DFT results

Sr-Rh-Sn compound Sr3Rh2Sn4 (C2/m)
functional: DFT-r2SCAN
avg. Im ε_inter for λ from 800 to 2500 nm: 24